DFT (PBEsol) run on ordered Ni3Ge0.5Si0.5 (P4/mmm) finished: lattice constant a = 3.493 Å, length of lattice vector c = 6.986 Å
DFT (PBE) run on cobalt monoaluminide (P4/mmm), -0.5% biaxial strain in the (001) plane finished: lattice constant a = 2.837 Å, length of lattice vector c = 2.865 Å
DFT (r2SCAN) run on ordered Ga0.4Al0.6Sb (Cm), Sb-site Ge (site 1 of 5), substitution level 1/15 finished: lattice constant a = 7.524 Å, b = 4.348 Å, length of lattice vector c = 17.82 Å, mean dopant-site bond length (CN = 4) = 2.478 Å, volume change per atom = -1.502 %
DFT (r2SCAN) run on TiNbSi4 (Amm2) finished: lattice constant a = 3.584 Å, b = 3.534 Å, length of lattice vector c = 13.75 Å
DFT (r2SCAN) run on ordered In0.375Al0.625N (Pm) finished: lattice constant a = 5.685 Å, b = 3.251 Å, length of lattice vector c = 10.57 Å
DFT (r2SCAN) run on ordered W0.25Mo0.75N (P-3m1) finished: lattice constant a = 2.847 Å, length of lattice vector c = 11.47 Å
DFT (PBEsol) run on hexagonal diamond elemental silicon (P6_3/mmc) finished: lattice constant a = 3.825 Å, length of lattice vector c = 6.325 Å, theoretical density = 2.328 g/cm³, average nearest-neighbour interatomic distance = 2.348 Å, minimum pair distance r_min (H atoms omitted) = 2.348 Å [experimental value: a = 3.8, c = 6.28 Å (δ, hP4, metastable, decompressed from β-Si); Si (Fd-3m): density = 2.33 g/cm³ (bulk)]
DFT (PBE) run on Mg2Cu3Zn (R-3m) finished: lattice constant a = 5.059 Å, length of lattice vector c = 12.16 Å